With PBEsol+SOC, we obtain for IrPtGe2 (space group No. 31) an electronic DOS in a window of about ±0.2 eV centered on the Fermi energy of 0.162 states/eV per atom.